Computed values

When an O atom (neighbours Ga at 1.80 Å (which has 4 O), Ga at 1.85 Å (4 O), In at 2.16 Å (6 O); 3.65 Å from the defect) at an O vacancy holding one H (charge +1; as H on metal; the missing O was bonded to 1 In, 1 Ga and 2 Zn; nearest metals Zn at 1.8 Å, In at 2.2 Å, Zn at 2.3 Å, Zn at 3.0 Å and Ga at 3.1 Å) in non-crystalline InGaZnO4 formed by cooling at 3 kelvin per picosecond is calculated with DFT-r2SCAN (remark: such values missed their lab check; a learned potential made the glass), the ¹⁷O QCC (C_Q) is 5.25 MHz and the EFG asymmetry parameter η is 0.40.